First-principles data

When Bi1 In2 Sb1 Se4 in P2/m ((001) in-plane biaxial strain of +1.6%) is calculated with vdW-DF2 (remark: without LO-TO splitting), the ω_max(Γ) is 127 cm^-1.